Simulation summary

With hybrid DFT (HSE06), we obtain for an O vacancy near the interface of SiO2 on the (0001) and (000-1) faces of 4H-SiC (d = 2.6 Å into a-SiO2 from interface 1, 4H-SiC(0001) Si face / a-SiO2, 2 Si nearest neighbors) (remark: one site in one model) a net spin moment (charge state +2) of 0.00 μB and a shortest distance across the vacancy, Si-Si (charge state +2) of 2.41 Å.

Calculations on an O vacancy with added N near the interface of amorphous Al2O3 on amorphous InGaZnO4 (1.5 Å into the amorphous InGaZnO4 from interface 1) with hybrid DFT (HSE06) (remark: one site in one model) yield a net spin moment (charge state +1) of 0.00 μB, a length of the N atom's shortest bond, to O (charge state +1) of 1.536 Å and an intrinsic atomic orbital (IAO) charge of the N atom (charge state +1) of -0.59 e.

With hybrid DFT (HSE06), we obtain for an O vacancy near the interface of amorphous SiO2 on amorphous InGaZnO4 (model 2) (1.3 Å into the amorphous InGaZnO4 from interface 2, at a site bonded to 2 In + 1 Zn) (remark: one site in one model) a net spin moment (charge state +2) of 0.00 μB and a shortest distance across the vacancy, Zn-In (charge state +2) of 3.60 Å.

Calculations on a lone H atom on a single substrate-free layer of pristine 2D h-BN (landing-site geometry) with RPBE-D3(0) on r2SCAN+rVV10 geometries yield a net spin moment of 1 μB.

Calculations on freestanding 2H-MoS2 monolayer with neighboring Mo and S vacancies with hybrid DFT (HSE06) (remark: such sites, shapes and spins missed their lab check) yield a net spin moment (charge +1) of 1 μB and a net spin moment (charge -1) of 1 μB.

Calculations on an O vacancy near the interface of amorphous Al2O3 on amorphous SiO2 (5.2 Å into the amorphous Al2O3 from interface 1, at a site bonded to 4 Al) with hybrid DFT (HSE06) (remark: one site in one model) yield a net spin moment (charge state -2) of 0.00 μB and a shortest distance across the vacancy, Al-Al (charge state -2) of 2.82 Å.

Calculations on substitutional defect Si_W in an unsupported 2H-WSe2 sheet one monolayer thick with hybrid DFT (HSE06) (remark: the spin is unsure; such sites, shapes and spins missed their lab check) yield a net spin moment (charge 0) of 2 μB.

With hybrid DFT (HSE06), we obtain for an O vacancy with 2 Al in place of Hf and Zr beside it near the interface of orthorhombic Hf0.5Zr0.5O2(100) on amorphous SiO2 (0.3 Å into the orthorhombic Hf0.5Zr0.5O2 from interface 1) (remark: one site in one model) a net spin moment (charge state 0) of 0.00 μB.

Calculations on interstitial titanium within the layer of free-standing single-layer 2H-MoSe2 with hybrid DFT (HSE06) (remark: the same atoms are lower as another defect; such sites, shapes and spins missed their lab check) yield a net spin moment (charge +1) of 1 μB, a distance from the Ti atom to its nearest neighbour, Se (charge +1) of 2.36 Å, a Bader charge of the Ti atom (charge +1) of 1.43 e, a net spin moment (charge 0) of 0.0 μB, a distance from the Ti atom to its nearest neighbour, Mo (charge 0) of 2.35 Å and a Bader charge of the Ti atom (charge 0) of 1.33 e.

With hybrid DFT (HSE06), we obtain for a Zn vacancy with 2 added H near the amorphous Al2O3/amorphous InGaZn4O7 interface (2.4 Å deep in a-InGaZn4O7, measured from interface 1) (remark: one site in one model) a net spin moment (charge state +1) of 1 μB and a largest Hirshfeld spin of one atom, on O (charge state +1) of 0.82 μB.

With hybrid DFT (HSE06), we obtain for O-vacancy defect near the interface between SiO2 and Si(111) (interface 2, depth 5.1 Å into a-SiO2, 2 silicon neighbors) (remark: one site in one model) a net spin moment (charge state 0) of 0.00 μB and a shortest distance across the vacancy, Si-Si (charge state 0) of 2.37 Å.

Calculations on O vacancy with added N near the amorphous Al2O3/amorphous In3GaZn2O8 interface (0.6 Å deep in a-In3GaZn2O8, measured from interface 2) with hybrid DFT (HSE06) (remark: one site in one model) yield a net spin moment (charge state -1) of 0.00 μB, a length of the N atom's shortest bond, to Al (charge state -1) of 1.797 Å and an intrinsic atomic orbital (IAO) charge of the N atom (charge state -1) of -1.04 e.